* rutile tin(IV) oxide (P42/mnm, No. 136), V_{Sn} defect, charge -2, spin 1, about Ci symmetry, nucleus: Sn with 6 O at 1.96 to 2.10 Å, 3.83 Å from the atom with the most spin, mean of 2 alike: r2SCAN on HSE06 geometries (remark: this charge is never the stable one; the isotropic part lacks core polarization) a_iso(¹¹⁹Sn) 17.8 MHz, anisotropic part (A∥ − a)/2 of the ¹¹⁹Sn hyperfine interaction -0.21 MHz